[DFT-PBE] Ga₅P₂As₃ (100) surface [Imm2], thickness t = 5.9 Å (remark: doubtful: it includes the strain energy of another functional's geometry): surface energy per unit area = 0.7 J m-2
[DFT-PBEsol] ZnSiSb₂ (11-20) surface [R3m], thickness t = 8.5 Å: surface energy per unit area = 0.5 J m-2
[DFT-PBE] In₄GaAs₅ (100) surface [Imm2], thickness t = 8.6 Å: surface energy per unit area = 0.5 J m-2
[revPBE] TiVGe2Si2 [C2], (100) surface, 8.3 Å film (remark: doubtful: it includes the strain energy of another functional's geometry): surface energy per unit area = 1.4 J m-2
[MACE-MPA-0 (machine-learned potential)] CuPt-ordered Ga₂PAs (11-20) surface, thickness t = 5.9 Å: surface energy per unit area = 0.6 J m-2
[RPBE] ZrTiO₄ (010) surface [P2/c], thickness t = 11.0 Å (remark: doubtful: it includes the strain energy of another functional's geometry): surface energy per unit area = 1.2 J m-2
[DFT-PBE] gamma-SnF₂ (001) surface [P4₁2₁2], thickness t = 10.2 Å (remark: doubtful: it includes the strain energy of another functional's geometry): surface energy per unit area = 0.3 J m-2
[PET-OMAD-S (machine-learned potential)] Ca₂PbO₄ (010) surface [Pbam], thickness t = 9.9 Å: surface energy per unit area = 1.1 J m-2
[DFT-PBE] CuInSe₂ (100) surface [Pmn2₁], thickness t = 8.3 Å: surface energy per unit area = 0.3 J m-2
[DFT-r2SCAN] CoNiSi [Pmn21], (100) surface, 7.4 Å film (remark: doubtful: it includes the strain energy of another functional's geometry): surface energy per unit area = 2.5 J m-2
[MACE-MPA-0 (machine-learned potential)] Au₃Bi (100) surface [Pmmn], thickness t = 4.6 Å: surface energy per unit area = 0.6 J m-2
[PET-OMat-S (machine-learned potential)] Pt₂Rh (0001) surface [P-3m1], thickness t = 13.6 Å: surface energy per unit area = 1.3 J m-2